First-principles data

crystal; symmetry; method; result
Ba1 O2 Y2 (105); I4/mmm; r2SCAN+rVV10; work function Φ 2.69 eV
CaAl2Ge2O8; P-3; HSE06; calculated direct band gap 5.78 eV